1. In₂GaAlP₄(11-20) surface (space group P3m1, trigonal), 8.1 Å film: HSE06@PBE IP 5.93 eV
2. TaVO5 (space group P21/m), (010) surface, 9.4 Å film: DFT-PBE IP 6.41 eV